r²SCAN+rVV10 gives a surface N atom (bonded to 2 Si, and to Hf of the adsorbate; 1.5 Å below the adsorbate-free surface's top heavy atom) beside the adsorbed product of the step N-H* + N-HfCl3* → (N)2HfCl2* + HCl (earlier: HfCl4 binds at N-H and loses Cl as HCl) on (0001) surface of β-Si3N4 with NH2 and NH coverages of 6.0 and 6.0 nm⁻² (θ = 0.67 nm⁻²) (remark: the product may have lower forms) a shortest bond length N-Si of 1.68 Å, a longest bond length N-Si of 1.69 Å and a bond length N-Hf (to the adsorbate) of 2.06 Å.